Simulation summary

| Formula | Space group | Method | Best other order less best altermagnet [meV per magnetic atom] |
|---|---|---|---|
| SrCrO3 | P4/mbm | r2SCAN+U | -22 |